Computed values

[rev-vdW-DF2] SiH3SiHSiH3/C54-TiSi2(111) (Si termination, C6H6 precoverage 1.7 nm⁻²), slab area 1.82 × 10⁻¹⁴ cm² per cell (remark: this method missed its lab check on clean surfaces; an adsorbate has partly split): formation energy (against SiH4(g) and H2(g)) = -0.82 eV
[DFT-r2SCAN] metal-insulator-metal stack (amorphous Al2O3, TaN(001) electrodes, O excess of 4.8 atoms/nm²), O atom (bonded to 3 Al at 1.79 to 1.97 Å; 2.6 Å from the defect's centre; 3.8 Å into the amorphous Al2O3 from the electrode's outer plane) at F on O's site (2.1 Å into the amorphous Al2O3 from the electrode's outer plane) in a stack (remark: one small model of the interface; the stack has a lower, rebuilt form): Bader charge of O (ground state) = -1.72 e, gain of electrons on the atom with a core hole (in the bands within about 1 eV of the Fermi level) = 0.00
[rev-vdW-DF2] Co(CH2CHCH) adsorbed on the Co/Si termination of CoSi2(110) (remark: some starts fell apart, so it may be short-lived): net Bader charge on the adsorbate = -1.48 e, work function change on adsorption (one adsorbate per 1.21 nm²) = -0.42 eV, highest harmonic wavenumber of the adsorbate = 3020 cm-1
[RPBE on r²SCAN geometries] single interstitial Ga atom in a-Ni50Ta50, relaxation started from the biggest holes in the network, averaged over sites (remark: the same calculation in r2SCAN missed its lab check; a learned potential made the glass; some hops end in hardly any well; single hops understate the barrier to diffusion): barrier of the easiest single hop = 1.17 eV
[rev-vdW-DF2] β-Si3N4(0001) with NH2 and NH coverages of 6.0 and 6.0 nm⁻², band of the skeletal bend at CH bonded to two C (the 3rd highest in wavenumber of 3 such; one mode per cell) at the reacting site after the step N-H* + SiPh(OMe)3 → N-SiPh(OMe)2* + MeOH, computational cell 1.5 nm² in area (remark: such values missed their lab check in r2SCAN+rVV10; the product may have lower forms; less sure, as it couples to atoms that were held): harmonic wavenumber = 381 cm-1
[ωB97M-V//r²SCAN+rVV10 with a CCSD(T) cluster correction] F-covered α-quartz SiO2(0001) at 9.7 F nm⁻², etch step (*O)2SiF2 + Cl2(g) → (*O)SiClF2 + *OCl (Cl2 breaking the Si-O back bond), periodic surface cell, 1.44 nm² in area (remark: not checked against measurements): adsorption energy before reaction (negative if bound) = -0.19 eV, reaction energy (from the separated reactants to the product) = 1.97 eV
[DD-PBE0 on HSE06 geometries] zincblende GaAs [No. 216], Ag replacing Ga (AgGa), charge -1, spin 1/2, about C1 symmetry, nucleus: As with 4 Ga at 2.45 to 2.47 Å, 3.95 Å from the atom with the most spin (remark: sensitive to the k-mesh): net spin on the atom (in its Voronoi cell) = 0.037 electrons
[r²SCAN+rVV10] Cl adatom on W(100) (remark: not checked against measurements; the program warned about an electronic state; the slab's magnetism may be an artefact): adsorption energy from the free atom (negative if bound) = -4.884 eV